Computed values

[r²SCAN] amorphous InGaZnO₄ (a-InGaZnO₄), H atom (neighbours Zn at 1.70 Å (which has 3 O), Zn at 1.73 Å (3 O); nearest O at 2.63 and 2.65 Å) with the most spin in its sphere at interstitial H (charge 0; as H on metal; nearest metals Zn at 1.7 Å, Zn at 1.7 Å, Ga at 3.1 Å, Ga at 3.2 Å and Zn at 3.4 Å) (remark: a learned potential made the glass; the structure isn't a minimum in HSE06; this form is never the stable one in HSE06): isotropic ¹H hyperfine coupling = 398 MHz, principal ¹H hyperfine value (smallest in size) = 397 MHz, principal ¹H hyperfine value (middle in size) = 398 MHz, principal ¹H hyperfine value (largest in size) = 400 MHz